{"formula": "InGaS₂", "sg": "R3m", "case": "two-dimensional crystal, 3 layers", "xc": "vdW-DF", "remark": "doubtful", "ionization energy [eV]": 5.84}
{"formula": "rock-salt potassium hydride", "case": "(110) facet, 7.9 Å film", "xc": "vdW-DF-C09", "ionization energy [eV]": 3.10}